Simulation summary

At the r2SCAN + spin-orbit coupling level, KZnSF (#186) shows a valence-band spin splitting Δv of 0.00 meV and a conduction-band spin splitting of 0.00 meV.

At the r2SCAN + spin-orbit coupling level, Tl5TaS4Cl2 (Amm2) shows a valence-band spin splitting Δv of 0.00 meV, a conduction-band spin splitting of 480 meV and a spin-splitting parameter α of the conduction band of 1.5 eV Å.

At the r2SCAN + spin-orbit coupling level, TeS7Br2 (#62) shows a valence-band spin splitting Δv of 0.00 meV, a spin-splitting parameter α of the valence band of 0.00 eV Å, a conduction-band spin splitting of 0.00 meV and a spin-splitting parameter α of the conduction band of 0.00 eV Å.

At the r2SCAN + spin-orbit coupling level, KCa2Ta3O10 (#123) shows a valence-band spin splitting Δv of 0.00 meV, a spin-splitting parameter α of the valence band of 0.00 eV Å, a conduction-band spin splitting of 0.00 meV and a spin-splitting parameter α of the conduction band of 0.00 eV Å.

At the r2SCAN + spin-orbit coupling level, Ca2Ga2Se2S3 (#164) shows a valence-band spin splitting Δv of 0.00 meV, a spin-splitting parameter α of the valence band of 0.00 eV Å, a conduction-band spin splitting of 0.00 meV and a spin-splitting parameter α of the conduction band of 0.00 eV Å.

At the r2SCAN + spin-orbit coupling level, MgHfO3 (Pnma) shows a valence-band spin splitting Δv of 0.00 meV, a spin-splitting parameter α of the valence band of 0.00 eV Å, a conduction-band spin splitting of 0.00 meV and a spin-splitting parameter α of the conduction band of 0.00 eV Å.

According to r2SCAN + spin-orbit coupling, Sr4BiPO (#107) has a valence-band spin splitting Δv of 0.00 meV and a conduction-band spin splitting of 0.00 meV.

According to r2SCAN + spin-orbit coupling, KSi (I41/acd) has a valence-band spin splitting Δv of 0.00 meV, a spin-splitting parameter α of the valence band of 0.00 eV Å, a conduction-band spin splitting of 0.00 meV and a spin-splitting parameter α of the conduction band of 0.00 eV Å.

At the r2SCAN + spin-orbit coupling level, BaSn(AsO4)2 (P-3) shows a valence-band spin splitting Δv of 0.00 meV, a spin-splitting parameter α of the valence band of 0.00 eV Å, a conduction-band spin splitting of 0.00 meV and a spin-splitting parameter α of the conduction band of 0.00 eV Å.

At the r2SCAN + spin-orbit coupling level, SrAu2(SO4)4 (Fddd) shows a valence-band spin splitting Δv of 0.00 meV, a spin-splitting parameter α of the valence band of 0.00 eV Å, a conduction-band spin splitting of 0.00 meV and a spin-splitting parameter α of the conduction band of 0.00 eV Å.

According to r2SCAN + spin-orbit coupling, Na4Li5(BO3)3 (C2/c) has a valence-band spin splitting Δv of 0.00 meV, a spin-splitting parameter α of the valence band of 0.00 eV Å, a conduction-band spin splitting of 0.00 meV and a spin-splitting parameter α of the conduction band of 0.00 eV Å.

According to r2SCAN + spin-orbit coupling, LaYCu2O2S2 (#99) has a valence-band spin splitting Δv of 0.00 meV and a conduction-band spin splitting of 0.00 meV.

According to r2SCAN + spin-orbit coupling, K4Mg2SnGe (#38) has a valence-band spin splitting Δv of 0.00 meV, a spin-splitting parameter α of the valence band of 0.11 eV Å, a conduction-band spin splitting of 0.00 meV and a spin-splitting parameter α of the conduction band of 0.37 eV Å.

According to r2SCAN + spin-orbit coupling, Cs3K3CdCl8 (#166) has a valence-band spin splitting Δv of 0.00 meV, a spin-splitting parameter α of the valence band of 0.00 eV Å, a conduction-band spin splitting of 0.00 meV and a spin-splitting parameter α of the conduction band of 0.00 eV Å.

At the r2SCAN + spin-orbit coupling level, Sr4GeAs4 (#218) shows a valence-band spin splitting Δv of 0.00 meV and a conduction-band spin splitting of 0.00 meV.

At the r2SCAN + spin-orbit coupling level, Ti3SnO8 (#71) shows a valence-band spin splitting Δv of 0.00 meV, a spin-splitting parameter α of the valence band of 0.00 eV Å, a conduction-band spin splitting of 0.00 meV and a spin-splitting parameter α of the conduction band of 0.00 eV Å.